{"compound": "ilmenite-type zinc metagermanate", "method": "DFT (r2SCAN)", "static k value": 14.2}
{"compound": "tetragonal Gd2Ni2O5", "space_group": "#123", "method": "r2SCAN+U", "compression modulus [GPa]": 149}
{"compound": "AlTi3N2", "space_group": "P63/mmc", "system": "spin-orbit: if heavy", "method": "DFT (r2SCAN)", "ρph(300 K) along the best-conducting direction (r2SCAN, SOC-corrected where applicable) [uOhm cm]": 61.36, "ρ_max/ρ_min over directions (r2SCAN, SOC-corrected where applicable)": 1.19, "r2SCAN Ziman electron-phonon resistivity at 77 K, SOC-corrected where applicable [uOhm cm]": 3.70, "(1/ρ)(dρ/dT) of the phonon-limited resistivity at 300 K in r2SCAN with any SOC correction [% per K]": 0.474, "Drude momentum relaxation time of electrons at 300 K in r2SCAN, with any spin-orbit coupling correction included [fs]": 10.2, "unscreened free-carrier plasma energy (r2SCAN meta-GGA, any SOC correction included) [eV]": 2.72}
{"compound": "trigonal InSnO3", "space_group": "#162", "method": "DFT (r2SCAN)", "formation energy per atom [eV/atom]": -1.59}
{"compound": "tetragonal ZrCuGe2", "space_group": "#129", "method": "DFT (r2SCAN)", "V/N [A^3/atom]": 16.5}
{"compound": "tetragonal Hf2Si (dihafnium silicide)", "space_group": "#140", "method": "DFT (r2SCAN)", "intermediate-to-maximum principal plasma frequency ratio": 0.57, "solar absorptance of a flat surface [%]": 47, "visible light transmittance of a film 10 nm thick [%]": 26, "plasmonic quality factor −ε1/ε2 at 633 nm": 0.00, "633 nm reflectivity [%]": 49, "633 nm reflectivity contrast between light polarizations [points]": 2}
{"compound": "β-silicon nitride", "method": "hybrid DFT (HSE06)", "BTE-calculated κ_latt in the direction of easiest heat flow at 300 K (DFT-HSE06) [W m⁻¹ K⁻¹]": 325.12}
{"compound": "cubic SiS2 (silicon disulfide)", "space_group": "#227", "system": "(210) slab", "method": "DFT (r2SCAN)", "E_surf [J m-2]": 0.36}